Computed values

r2SCAN ΔSCF on HSE06 geometries gives a Si atom (bonded to 3 O at 1.60 to 1.62 Å and 1 Sb at 2.63 Å; bonded to the added Sb; 0.1 Å into the Si from the interface) at a Si dangling bond (backed by three Si, a model of the Pb1 centre) with Sb in place of the Si (charge 0; 0.3 Å into the Si from the interface) in a stack of Si(001) with an overlayer of SiO2 (remark: atoms' shifts narrowly missed their lab check; one small model of the interface; the frozen core made Si's shifts 12% too large in test molecules) a core-level Si 2p binding-energy shift (relative to the same atom without the defect) of 0.00 eV.